{"formula": "WSeS", "case": "sheet, +2.25% uniaxial strain along a shortest lattice vector, other dimensions held", "xc": "DFT (PBE)", "me* [m0]": 0.31}
{"formula": "HfZr2O6", "sg": "No. 71", "case": "pressurized to 4.5 GPa", "xc": "DFT (PBEsol)", "longest Zr–X distance (X = first-shell neighbor) [Å]": 2.184, "volume change [%]": -1.652}